When Ba6CaSr2Zn3 in Cmm2 is calculated with r2SCAN meta-GGA, the average distance from Ca to its 4 nearest neighbors is 3.286 angstrom.